Task: estimate the r2SCAN meta-GGA result for neutral V$_\text{Ni}$ in La$_{2}$NiZnO$_{6}$ [No. 12] (40-atom cell).
Answer: mean outward shift of the defect site's first shell of neighbours 0.141 Å and largest shift of a host atom 0.211 Å

Task: estimate the GGA-PBEsol result for a neutral Ir-on-Rh antisite in Pu2Ir3Rh3B4 [P6/mmm] (24-atom cell).
Answer: mean outward shift of the defect site's first shell of neighbours 0.008 Å and largest shift of a host atom 0.009 Å

Task: estimate the r2SCAN meta-GGA result for neutral Pt$_\text{Pd}$ in Ti$_{2}$Pt$_{3}$Pd$_{3}$ [No. 194] (48-atom cell).
Answer: mean outward shift of the defect site's first shell of neighbours 0.001 Å and largest shift of a host atom 0.014 Å

Task: estimate the r2SCAN meta-GGA result for neutral V$_\text{Co}$ in Fe$_{3}$Co [No. 129] (32-atom cell).
Answer: mean outward shift of the defect site's first shell of neighbours -0.075 Å and largest shift of a host atom 0.079 Å

Task: estimate the r2SCAN meta-GGA result for neutral V$_\text{La}$ (6-fold site) in La$_{8}$As$_{3}$P$_{3}$N [No. 166] (30-atom cell).
Answer: mean outward shift of the defect site's first shell of neighbours 0.034 Å and largest shift of a host atom 0.334 Å

Task: estimate the r2SCAN meta-GGA result for a neutral Ca vacancy (next to 2 Ca and 6 In) in Ca4In3 [R-3] (28-atom cell).
Answer: mean outward shift of the defect site's first shell of neighbours -0.385 Å and largest shift of a host atom 0.465 Å

Task: estimate the r2SCAN meta-GGA result for neutral Pt$_\text{Y}$ (6-fold site) in Y$_{2}$Pt$_{5}$Cu$_{5}$ [No. 47] (24-atom cell).
Answer: mean outward shift of the defect site's first shell of neighbours -0.093 Å and largest shift of a host atom 0.280 Å

Q: What does r2SCAN meta-GGA give for a neutral Ge vacancy (next to 4 Pt) in Ti4Pt3NiGe4 [Amm2] (24-atom cell)?
A: The mean outward shift of the defect site's first shell of neighbours is 0.018 Å and the largest shift of a host atom is 0.035 Å.

Task: estimate the r2SCAN meta-GGA result for neutral V$_\text{Sn}$ in La$_{5}$Sn$_{3}$Cl [No. 193] (36-atom cell).
Answer: mean outward shift of the defect site's first shell of neighbours 0.026 Å and largest shift of a host atom 0.138 Å

Q: What does r2SCAN meta-GGA give for neutral V$_\text{Ga}$ (site 3 of 3) in ordered Ga$_{0.6}$Al$_{0.4}$As$_{0.8}$Sb$_{0.2}$ [No. 8] (30-atom cell)?
A: The mean outward shift of the defect site's first shell of neighbours is -0.287 Å and the largest shift of a host atom is 0.444 Å.

Task: estimate the r2SCAN meta-GGA result for neutral V$_\text{Zn}$ (site 1 of 2) in Mg$_{3}$CdZn$_{2}$S$_{6}$ [No. 160] (48-atom cell).
Answer: mean outward shift of the defect site's first shell of neighbours 0.153 Å and largest shift of a host atom 0.254 Å

Task: estimate the GGA-PBEsol result for a neutral Rh-on-Co antisite (next to 11 Co and 1 Rh) in RhCo8 [I4/mmm] (27-atom cell).
Answer: mean outward shift of the defect site's first shell of neighbours 0.034 Å and largest shift of a host atom 0.043 Å